Calculated properties

Crystal; Space group; Case; Method; Result
L21 Pd2HfAl; -; -; r²SCAN+rVV10; ΔHf -0.8 eV atom⁻¹
As1 Cu1 Te2; Cm; -; hybrid DFT (HSE06); ΔHf 0.0 eV atom⁻¹
Ba1 Mg2 Sb2; P-3m1; -; DFT (r2SCAN); ΔHf -1.0 eV atom⁻¹
In1 Mg1 Pt1; F-43m; wavelength: 633, thickness: 10; DFT-PBEsol; "b* value 18; C*ab 18; solar absorptance αs (flat surface) 25 %; T_vis (daylight, 10 nm thick film) 43 %; hyperbolic window width ΔE 0.00 eV; polarization-dependent reflectance difference (633 nm) 0 points"
NbMoO5(OH); P21; -; DFT (r2SCAN); ΔHf -2.2 eV atom⁻¹
Ag2 In2 Se6 Si1; Cc; -; r²SCAN+rVV10; total magnetic moment per atom 0.0 μB per atom
Cs6HgTe4; P63mc; -; r²SCAN+rVV10; total magnetic moment per atom 0.0 μB per atom
Cr1 Na1 Te2; P-3m1; -; r²SCAN+rVV10, averaged at 300 K; avg. mh* 0.83 m_0